[r2SCAN+rVV10] NaCl-type InAs: B_0 = 76 GPa; vs lab value: bulk modulus 40.6 GPa (rock-salt, high-pressure phase, extrapolated to zero pressure, EDXD)
[DFT (r2SCAN)] NaLiTiF6 (P-31c, #163): B_0 = 38 GPa
[DFT (r2SCAN)] BiZrO4 (P-1): B_0 = 116 GPa
[DFT (r2SCAN)] TiCrC2 (P63/mmc): B_0 = 259 GPa